Calculated properties

a-SiO2 terminated by OH at an areal density of 4.1 nm⁻², band of the bend of OH bonded to Si (mixed with the Si-O stretch of OH bonded to Si; the higher in wavenumber of 2 such; one mode per cell) at the reacting site before the step O-H* + O-HfBr3* → (O)2HfBr2* + HBr (earlier: HfBr4 binds at O-H and loses Br as HBr), 1.5 nm² cell
functional: r2SCAN+rVV10
remark: such values missed their lab check in r2SCAN+rVV10; one small patch, and a learned potential made the glass
ν̃_harm: 933 cm⁻¹

H-passivated Si(111) surface with one H bonded to each top-layer Si, band of the rock of CH3 bonded to Si (the higher in wavenumber of 2 such; 3 modes per cell) at the reacting site after the step Si-H* + SiMe3(NMe2) → Si-SiMe3* + HNMe2, 1.2 nm² cell
functional: r2SCAN+rVV10
remark: the product may have lower forms
intensity-weighted harmonic frequency ΣI_iω_i/ΣI_i: 850 cm⁻¹
harmonic freq. (deuterated, H → D): 712 cm⁻¹

β-Si3N4(0001) with 6.0 NH2 and 6.0 NH per nm², band of the C-O stretch of CO bonded to Ru (the higher in wavenumber of 2 such; one mode per cell) at the reacting site after the step Ru(chd)(CO)3 → Ru(chd)(CO)2* + CO (chd = 1,3-cyclohexadiene), 1.5 nm² cell
functional: r2SCAN+rVV10
remark: such values missed their lab check in r2SCAN+rVV10; the product may have lower forms
ν̃_harm: 2017 cm⁻¹
harmonic freq. (deuterated, H → D): 2016 cm⁻¹

4H-carborundum (space group P63mc, hexagonal), C_{Si}–V_{Si}, 4H polytype, charge -2, Cs symmetry, local vibrational mode: the 2nd highest of 4 found about its light atoms, mostly of atoms other than the defect's C, in a phonon gap
functional: RPBE at r2SCAN's lattice
remark: its lab check passed, but had no case like this; the ground state's spin is unsure; further local modes may be missing
ν_harm: 697 cm⁻¹